Calculated properties

| crystal | symmetry | method | remark | bulk modulus [GPa] |
|---|---|---|---|---|
| tetragonal AgAl4Cu4Rh | P4/m, No. 83 | PET-MAD-S 1.6 (machine-learned potential) | - | 132 |
| Ta$_{2}$MoCo$_{9}$ | P$\bar{3}$m1 | EAM (force field) | - | 196 |
| MgZn3Se2S2 | Cmm2 | PET-OMat-S (machine-learned potential) | - | 58 |
| ThPbI$_{2}$Br$_{4}$ | Cc | MACE-MPA-0 (machine-learned potential) | - | 11 |
| Sc$_{4}$RhInGa$_{2}$ | R$\bar{3}$m | MACE-MPA-0 (machine-learned potential) | - | 74 |
| HfZrAl | P6$_{3}$/mmc | PET-OMAD-S (machine-learned potential) | - | 106 |
| CoNi4Al3 | Cmmm | EAM (force field) | doubtful: it relaxed to a cell whose proportions differ from the given one's by over 8% | 186 |
| Mn$_{6}$Fe$_{2}$Co | Immm | PET-OMat-S (machine-learned potential) | - | 184 |
| Au$_{2}$Cu$_{3}$Al$_{2}$ | C2/m | PET-OMAD-S (machine-learned potential) | - | 136 |
| LaZnPS | R$\bar{3}$m | MACE-MPA-0 (machine-learned potential) | - | 65 |
| Pt$_{2}$Cu$_{3}$ | P4$_{2}$/m | PET-OMAD-S (machine-learned potential) | - | 192 |
| CaTa$_{2}$Ru$_{3}$ | P4/mmm | r2SCAN meta-GGA | - | 148 |
| Fe$_{12}$CoNi$_{3}$ | Pm$\bar{3}$m | DFT (PBEsol) | - | 204 |
| HfSe$_{5}$ | Cmcm | SevenNet-l3i5+D3(BJ) (machine-learned potential) | - | 27 |
| Rb3AuBr2 | Immm | r2SCAN meta-GGA | - | 13 |
| ordered Ge$_{0.375}$Sn$_{0.375}$Si$_{0.25}$ | Cm | SevenNet-l3i5 (machine-learned potential) | - | 59 |
| YGaSe2 | R3m | MACE-MPA-0 (machine-learned potential) | - | 31 |
| Ca4Bi3SbSe8F4 | I4mm | SevenNet-l3i5+D3(BJ) (machine-learned potential) | - | 57 |
| ordered Mo$_{0.5}$W$_{0.5}$Fe$_{3}$Si$_{2}$ | I4/mmm | SevenNet-l3i5 (machine-learned potential) | - | 210 |
| Zr$_{4}$NiZn$_{3}$ | P4/mmm | SevenNet-0 (machine-learned potential) | - | 112 |
| Hf3TaS2Te5Se | Pm | r2SCAN+D3(BJ) | - | 29 |
| CdSnAsSb | R3m | PET-OMat-S (machine-learned potential) | - | 37 |
| KAlSTe | I2$_{1}$2$_{1}$2$_{1}$ | DFT (PBEsol) | - | 25 |
| TaPt2 | I4/mmm | PET-MAD-S 1.6 (machine-learned potential) | - | 228 |
| Hf4VC5 | I4/mmm | PET-MAD-S 1.6 (machine-learned potential) | - | 231 |
| ordered Cd$_{0.75}$Zn$_{0.25}$Te | I$\bar{4}$2m | Stillinger-Weber (force field) | - | 45 |
| MgPrPtIn$_{3}$ | Pmma | MACE-MPA-0 (machine-learned potential) | - | 68 |
| Ni2Zr2Ge3 | Cmcm | DFT (PBEsol) | - | 155 |
| Ba$_{2}$Zr$_{3}$O$_{8}$ | C2/m | DFT (PBEsol) | - | 109 |
| Ti$_{3}$Nb$_{13}$ | Amm2 | DFT (PBEsol) | - | 166 |
| MoNi$_{2}$Cu | P4/mmm | SevenNet-0 (machine-learned potential) | doubtful: it relaxed to a cell whose proportions differ from the given one's by over 8% | 256 |
| LaPtNi$_{2}$Pd$_{2}$ | Cmmm | DFT (PBEsol) | - | 163 |